First-principles data

We ran HSE on a defect pair of a F atom occupying an O lattice site and a N atom occupying an O lattice site (F_O–N_O) in bixbyite indium oxide (global-minimum configuration found for each charge state) (remark: the pair may not be bound; the supercell may bias an open shell's anisotropy; its two charges lie on unlike sites or axes; a charge isn't stable at this strain; not checked against measurements) and found that its charge transition level ε(+2/+1) relative to the VBM at -2% biaxial strain in the (001) plane, most favorable defect orientation is 1.469 eV, its charge transition level ε(+2/+1) relative to the VBM at +2% biaxial strain in the (001) plane, most favorable defect orientation is 1.387 eV and its (+2/+1) charge transition level above the VBM at -1% strain under uniaxial stress along [110], most favorable defect orientation is 1.360 eV.
When C on Si's site next to interstitial H in diamond cubic Si [Fd-3m] (in its lowest form at each charge) is calculated with HSE (remark: a charge isn't stable at this strain), the charge transition level ε(0/-1) relative to the VBM at -2% biaxial strain in the (001) plane, most favorable defect orientation is 0.950 eV and the charge transition level ε(0/-1) relative to the VBM at +2% biaxial strain in the (001) plane, most favorable defect orientation is 0.936 eV.
We ran HSE on a defect pair of a vacancy on the Si sublattice and a H interstitial (V_Si–H_i) in zinc-blende Si0.5Ge0.5 (ordered alloy, ground-state structure in each charge state) (remark: it may have changed its form; a charge isn't stable at this strain; not checked against measurements) and found that its charge transition level ε(+1/0) relative to the VBM at -2% biaxial strain in the (001) plane, most favorable defect orientation is -0.030 eV.